DFT results

We ran r2SCAN+rVV10 on one Ca atom on free-standing pristine monolayer 1H-MoS2 (at the transition state for passing through) and found that its distance from the sheet's mid-plane is 0.00 Å, its Bader charge of Ca is 1.19 e, its Hirshfeld moment of Ca is 0.00 μB, its net spin moment is 0 μB, its shortest Ca-Mo distance is 2.31 Å and its shortest Ca-S distance is 2.44 Å.

We ran r2SCAN+rVV10 on one Fe atom on free-standing graphene with a six-atom hole (one ring) (where it lands) (remark: this method missed its lab check) and found that its distance from the sheet's mid-plane is 0.00 Å.

When one vanadium atom on free-standing graphene with a six-atom hole (one ring) whose 6 rim atoms each carry one hydrogen atom (at its adsorption site) is calculated with r2SCAN+rVV10 (remark: this method missed its lab check), the distance from the sheet's mid-plane is 1.62 Å.

When one Mn atom on free-standing pristine monolayer 1H-NbS2 (at the transition state for passing through) is calculated with rev-vdW-DF2, the distance from the sheet's mid-plane is 0.30 Å, the Bader charge of Mn is 0.53 e, the Hirshfeld moment of Mn is 0.83 μB, the net spin moment is 0.41 μB, the shortest Mn-S distance is 2.23 Å and the shortest Mn-Nb distance is 2.30 Å.

When isolated Cu atom on a suspended pristine InSe monolayer (transition state for permeation through the layer) is calculated with r2SCAN+rVV10, the distance from the sheet's mid-plane is 1.43 Å, the Bader charge of Cu is 0.01 e, the Hirshfeld moment of Cu is 0.20 μB, the net spin moment is 1 μB, the shortest Cu-Se distance is 2.52 Å and the shortest Cu-In distance is 2.53 Å.

We ran rev-vdW-DF2 on one Sc atom on free-standing pristine monolayer 1H-NbS2 (at the transition state for passing through) and found that its distance from the sheet's mid-plane is 1.07 Å, its Bader charge of Sc is 1.64 e, its Hirshfeld moment of Sc is 0.00 μB, its net spin moment is 0 μB, its shortest Sc-S distance is 2.30 Å and its shortest Sc-Nb distance is 3.02 Å.

We ran rev-vdW-DF2 on lone platinum atom on a free-standing one-layer 1H-TaS$_2$ membrane with one vacant S column (two S atoms missing) (transition state for permeation through the layer) and found that its distance from the sheet's mid-plane is 0.00 Å, its Bader charge of Pt is -0.95 e, its Hirshfeld moment of Pt is 0.00 μB, its net spin moment is 0 μB, its shortest Pt-Ta distance is 2.44 Å and its deformation energy of the sheet is 1.01 eV.

When a single Rh atom on free-standing graphene with a divacancy whose rim is decorated with one H on each of its 4 atoms (at the global minimum of the potential energy surface) is calculated with r2SCAN+rVV10, the distance from the sheet's mid-plane is 0.54 Å, the Bader charge of Rh is 0.43 e, the Hirshfeld moment of Rh is 0.00 μB, the net spin moment is 0 μB, the shortest Rh-H distance is 1.76 Å and the shortest Rh-C distance is 2.08 Å.

We ran r2SCAN+rVV10 on one copper atom on an unsupported, defect-free monolayer of 1H-WSe$_2$ (at its adsorption site) (remark: this method missed its lab check) and found that its distance from the sheet's mid-plane is 2.97 Å.

We ran r2SCAN+rVV10 on a lone Ag atom on free-standing graphene with a single C vacancy, strained by +2% biaxially (at its adsorption site) (remark: this method missed its lab check) and found that its distance from the sheet's mid-plane is 1.52 Å.

When Ta single atom on pristine 1T-phase ZrS$_2$ monolayer, free-standing (at its adsorption site) is calculated with r2SCAN+rVV10 (remark: this method missed its lab check), the distance from the sheet's mid-plane is 2.27 Å.

When Sb single atom on pristine 1T-phase PtSe$_2$ monolayer, free-standing (at its adsorption site) is calculated with r2SCAN+rVV10 (remark: this method missed its lab check), the distance from the sheet's mid-plane is 2.44 Å.

We ran r2SCAN+rVV10 on single In atom on freestanding 1H-WSe$_2$ monolayer with two adjacent Se column vacancies (four Se atoms missing) (at its adsorption site) (remark: this method missed its lab check) and found that its distance from the sheet's mid-plane is 2.91 Å.

We ran r2SCAN+rVV10 on one Zn atom on ideal, vacancy-free freestanding monolayer graphene (at its adsorption site) (remark: this method missed its lab check) and found that its distance from the sheet's mid-plane is 3.27 Å.

When unsupported defect-free monolayer hexagonal BN carrying a single phosphorus atom (at the penetration transition state) is calculated with r2SCAN+rVV10 (remark: bonds of the sheet break open; the guest pulls one of the sheet's atoms from its place), the distance from the sheet's mid-plane is 0.65 Å, the Bader charge of P is 0.00 e, the magnetic moment in the PAW sphere of P is 0.26 μB, the shortest distance from the guest P to the sheet's N is 1.63 Å, the shortest distance from the guest P to the sheet's B is 1.76 Å and the largest displacement of an atom of the sheet is 1.51 Å.

When one Ni adatom on free-standing monolayer 1H-MoS$_2$ with a 21.8° pentagon-heptagon tilt boundary containing S-S bonds (transition state for permeation through the layer) is calculated with r2SCAN+rVV10, the distance from the sheet's mid-plane is 0.54 Å, the Bader charge of Ni is 0.34 e, the Hirshfeld moment of Ni is 0.44 μB, the net spin moment is 0 μB, the shortest Ni-S distance is 2.14 Å and the shortest Ni-Mo distance is 2.54 Å.

When single Li atom on freestanding 1H-MoSe$_2$ monolayer with two adjacent Se column vacancies (four Se atoms missing) (transition state for permeation through the layer) is calculated with r2SCAN+rVV10, the distance from the sheet's mid-plane is 0.00 Å, the Bader charge of Li is 0.85 e, the shortest Li-Mo distance is 2.38 Å and the deformation energy of the sheet is 0.49 eV.

When one Ga atom on freestanding single-layer graphene hosting a DV(555-777) defect (at its adsorption site) is calculated with r2SCAN+rVV10 (remark: this method missed its lab check), the distance from the sheet's mid-plane is 2.16 Å.

We ran r2SCAN+rVV10 on one Mo atom on free-standing graphene with a single C vacancy (where it lands) (remark: this method missed its lab check) and found that its distance from the sheet's mid-plane is 1.43 Å.

We ran r2SCAN+rVV10 on one Co adatom on unsupported graphene with a tri-vacancy (transition state for permeation through the layer) and found that its distance from the sheet's mid-plane is 0.05 Å, its Bader charge of Co is 0.89 e, its Hirshfeld moment of Co is 1.38 μB, its net spin moment is 1 μB, its shortest Co-C distance is 1.81 Å and its deformation energy of the sheet is 1.52 eV.

When one Fe atom on free-standing pristine monolayer 1H-NbS2 (where it lands) is calculated with rev-vdW-DF2 (remark: the same calculation in r2SCAN+rVV10 missed its lab check), the distance from the sheet's mid-plane is 2.05 Å.

When single Cr atom on free-standing monolayer 1H-MoTe$_2$ with a single Mo vacancy (at the global minimum of the potential energy surface) is calculated with r2SCAN+rVV10, the distance from the sheet's mid-plane is 0.00 Å, the Bader charge of Cr is 0.86 e, the Hirshfeld moment of Cr is 2.42 μB, the net spin moment is 0 μB and the shortest Cr-Te distance is 2.68 Å.

We ran r2SCAN+rVV10 on 1T-HfS$_2$ monolayer, free-standing, with adjacent upper-face and lower-face S vacancies at minimum separation and one V atom (at its adsorption site) (remark: this method missed its lab check) and found that its distance from the sheet's mid-plane is 1.68 Å.

We ran r2SCAN+rVV10 on one V adatom on free-standing monolayer 1H-MoS$_2$ with a 21.8° pentagon-heptagon tilt boundary containing S-S bonds (at its adsorption site) (remark: this method missed its lab check) and found that its distance from the sheet's mid-plane is 1.61 Å.